non-passivated (11$\bar{2}$0) surface of 4H-SiC, S atom (bonded to H and C, and to Si of the surface) of intact adsorbed EtSH, coverage = 0.93/nm2
functional: r2SCAN ΔSCF on r2SCAN+rVV10 geometries
remark: its lab check passed, but had no case like this; at best metastable, as a reacted form is lower
S 2p3/2 binding energy (referenced to the vacuum level of the adsorbate-free surface, calibrated to one measured line): 169.73 eV

α-cristobalite SiO2(101) with 4.9 single silanols per nm², band of the O-H stretch of weakly hydrogen-bonded OH bonded to Mg and Si (one mode per cell) at the reacting site after the step Mg-O-H* + Hf(NMe2)4 → Mg-O-Hf(NMe2)3* + HNMe2 (earlier: MgCp2 binds at O-H and loses Cp as CpH, then H2O replaces the grafted group's Cp with OH, releasing CpH), 1.6 nm² cell
functional: r2SCAN+rVV10
remark: such values missed their lab check in r2SCAN+rVV10; the product may have lower forms; rough for a hydrogen-bonded group
Morse-corrected vibrational frequency: 3458 1/cm

reactant-side complex (gas-phase protolysis, SiF(OCH$_{3}$)$_{3}$ + HF → SiF$_{2}$(OCH$_{3}$)$_{2}$ + CH$_{3}$OH), multiplicity = 1
functional: ωB97X-D3(BJ)
Si–O separation for the bond that undergoes scission in the reaction: 1.64 Å
Si-O Mayer bond order (bond broken by the reaction): 1.11
H–F separation for the bond that undergoes scission in the reaction: 0.95 Å
H-F Mayer bond order (bond broken by the reaction): 0.92
Si-F internuclear distance for the bond formed in going from reactants to products: 3.71 Å
bond order (Mayer) of the Si–F bond formed on going from reactants to products: 0.00

the reaction Rh(acac)(cod)* → Rh(acac)* + cod* on Rh(111) precovered with 10.2 H per nm², 1.57 nm² cell, acac: acetylacetonate, cod: 1,5-cyclooctadiene
functional: r2SCAN+rVV10//rev-vdW-DF2
remark: the same calculation in rev-vdW-DF2 missed its lab check on clean surfaces' barriers; only an estimate, as no saddle converged; the slab's lower magnetic state isn't used
barrier height from the adsorbed reactant to the transition state: 2.13 eV
transition-state energy relative to the gas-phase reactant: -0.89 eV

freestanding (001)-oriented ZrO$_{2}$ thin film 6 cation layers thick, cut from the ferroelectric orthorhombic Pca2_1 phase, bulk polarization along c, pristine surfaces, named by the polarization of the unrelaxed slab
functional: r2SCAN+rVV10
remark: not checked against measurements; the film left that phase as it relaxed, and what it became depends on the search
effective coordination number (ECoN) of cation layer 2 from the positive polar face: 6.3
effective coordination number (ECoN) of cation layer 3 from the positive polar face: 6.5
effective coordination number (ECoN) of cation layer 4 from the positive polar face: 6.5
effective coordination number (ECoN) of cation layer 5 from the positive polar face: 6.3

sinoite (Si$_{2}$N$_{2}$O), B on the Si site ($\mathrm{B_{Si}}$), charge +1, C1 symmetry, local vibrational mode: the 2nd highest of 3, mostly of atoms other than the defect's B, in a phonon gap
functional: r2SCAN
fraction of the mode's kinetic energy on one N atom 1.59 Å from the defect B atom: 0.26
fraction of the mode's kinetic energy on one N atom 1.64 Å from the defect B atom: 0.24
fraction of the mode's kinetic energy on one N atom 1.58 Å from the defect B atom: 0.21
mode kinetic energy fraction on the defect B: 0.08

amorphous In-Ga oxide (In:Ga = 1:1), O atom (bonded to 2 In and 2 Ga at 1.95 to 2.28 Å), defect-free, quenched sample 5
functional: HSE06 on r2SCAN geometries
remark: such values missed their lab check; a learned potential made the glass
¹⁷O quadrupolar coupling constant C_Q: 1.93 MHz

hydroxylated ($\bar{1}$11) face of monoclinic-phase HfO$_{2}$ bearing 2.3 terminal and 2.3 bridging OH groups per square nanometer, adsorbed product of the step O-H* + Cu(hfac)(vtms) → O-Cu(vtms)* + Hhfac (vtms = vinyltrimethylsilane), coverage = 0.76/nm2
functional: r2SCAN on r2SCAN+rVV10 geometries
remark: the product may have lower forms
vacuum level (VL) shift due to the adsorbate, referenced to the adsorbate-free surface: -0.48 eV

the reaction cyclo[CCCH2CH2CCCH2CH2]* → cyclo[CCCH2CH2CCCH2CH]* + H* on Ir(100)
functional: optB88-vdW//rev-vdW-DF2
remark: not checked against measurements
reaction energy E$_{rxn}$, non-interacting separate adsorbates: -0.10 eV

C$_{2}$H$_{4}$* on Al-terminated NiAl(100)
functional: rev-vdW-DF2
nearest-neighbour C_ads–Al_surf distance: 2.02 Å
r(C–H) within the adsorbate: 1.10 Å
C–C bond length in the adsorbate: 1.55 Å

wurtzite GaN (space group P63mc), Mn on Ga's site next to interstitial Be, charge +1, Cs symmetry, local vibrational mode: the 4th highest of 7, mostly of atoms other than the defect's Be, in a phonon gap
functional: r2SCAN
remark: its lab check passed, but had no case like this
harmonic vibrational frequency: 494 1/cm

amorphous Ga-Zn oxide (Ga:Zn = 2:1), O atom (neighbours Ga at 1.81 Å (which has 4 O), Ga at 1.91 Å (5 O), Zn at 1.99 Å (4 O)), defect-free, quenched sample 4, 1 eV broadening, energy scale calibrated to ZnO's measured peak
functional: r2SCAN with half a core hole
remark: not checked against measurements; a learned potential made the glass
peak absorption cross section at the oxygen K edge (1st peak out of 4): 1.17 Mb
absolute height of the 2nd of 4 peaks in the oxygen K-edge absorption spectrum: 0.97 Mb
O K-edge NEXAFS cross section at the 3rd of 4 maxima: 0.75 Mb
σ$_{peak}$ (O K-edge, peak 4 of 4): 0.76 Mb

CuI(110), reaction Cu(CH3)* → Cu vacancy + Cu(CH3)(g) at a top Cu atom (originally bonded to 3 I), 1.52 nm² cell
functional: RPBE//r2SCAN+rVV10
remark: not checked against measurements; includes a rearrangement of the surface; the vacancy's form may be peculiar to r2SCAN+rVV10
energy to desorb the etch product: 0.88 eV

amorphous oxide with a metal composition of In:Ga:Zn = 3:2:1, O atom (bonded to 2 In and 1 Ga; 3.18 Å from the defect) at an O vacancy holding one H (charge +1; as H on metal; the missing O was bonded to 4 In; nearest metals In at 2.0 Å, In at 2.2 Å, In at 2.2 Å, In at 2.3 Å and Ga at 3.3 Å)
functional: r2SCAN
remark: not checked against measurements; a learned potential made the glass; without the cell's charged background, about 0.2 eV higher per unit of positive charge; with the core hole its sign may differ
O 1s XPS binding energy shift (initial-state approximation) referenced to the mean of all O sites in the defect-free film: -0.38 eV
initial-state O 1s core-level shift (CLS) from the same atom's binding energy in the pristine structure: 0.16 eV

bare α-Al$_{2}$O$_{3}$ (1$\bar{1}$02) substrate, surface Al atom (bonded to 5 O, and to N of the adsorbate; 0.2 Å below the adsorbate-free surface's top heavy atom) beside intact adsorbed aniline, coverage = 0.82/nm2
functional: PBEsol ΔSCF on r2SCAN+rVV10 geometries
Al 2p3/2 relative binding energy (substrate line set to zero): -0.02 eV

palladium at the coincidence boundary joining the (110) planes of molybdenum and body-centred cubic tantalum, Γ = 1/0.63 atoms/nm², 9:8 interface supercell, twisted by 19.5°, Ta lattice strained 1.1% and 1.1%
functional: PBEsol
remark: the same calculation in r2SCAN missed its lab check; an idealized interface, with no sites tried inside the Ta; an atom of the conductor has entered the other material
ΔW$_{sep}$ per solute atom (Rice-Wang), solute on the Ta fracture surface, negative for embrittlement: -1.83 eV